Calculated properties

tetragonal CuNi$_{2}$Hf(100) surface (I4/mmm), 5.6 Å film | HISS+SOC | calculated band gap: 0.00 eV
monoclinic Ni$_{2}$VTiSiGe$_{3}$ (C2/m) | MACE-MPA-0 (machine-learned potential) (remark: doubtful: the cell and its end members may not have kept one structure) | excess enthalpy over a mechanical mixture of I4/mmm TiVNi$_{2}$Si$_{4}$ and I4/mmm TiVNi$_{2}$Ge$_{4}$: 17.32 meV atom⁻¹
ScNi2B (P3212), Ag substituting for Ni, 1 in 18 | r²SCAN+rVV10 | substitution energy: 1.68 eV
tetragonal SnCs$_{2}$Cl$_{4}$Br$_{2}$ (I4/mmm), Te substituting for Cl (Te$_{\mathrm{Cl}}$), 1 in 16 | MACE-MPA-0 (machine-learned potential) | substitution energy: 2.59 eV